* Fe₂Co₃Ge (P3̄m1), -1% [0001] uniaxial strain: PBEsol+SOC DOS within ~0.2 eV of E_F 0.890 states/eV per atom, max. atomic spin moment m_s 2.790 μ_B, maximum absolute site-resolved orbital moment m_orb 0.065 μ_B
* GeSn2 (P3m1), +3% uniaxial strain along [0001]: DFT (PBEsol) lowest zone-center optical phonon frequency (negative if imaginary) 24.75 cm-1
* K₃BAsP (Cc): r2SCAN meta-GGA hole effective mass m_h* harmonically averaged over directions 1.117 m_e, ω_max(Γ) of the simulation cell 1077 cm-1, K₃BP₂–K₃BAs₂ mixing energy (C2/c endmembers as reference) -0.202 meV per atom
* MgBiO₃ (R3̄): r2SCAN+D4 static dielectric constant ε_0 21.5
* VNb₆In (Pm3̄): SevenNet-0 (machine-learned potential) bulk modulus B_0 150 GPa
* SrTl2O2 (R-3m): rev-vdW-DF2 (remark: doubtful) hole effective mass m_h* harmonically averaged over directions 0.502 m_e
* pyrochlore Lu₂V₂O₇, +2.4% axial strain along [110] at fixed cross-section: r2SCAN meta-GGA (remark: without LO-TO splitting) highest Γ-point phonon frequency 740 cm-1
* CaSrSTe (R3m): DFT (PBEsol) θ_D from the mean sound velocity 284.7 K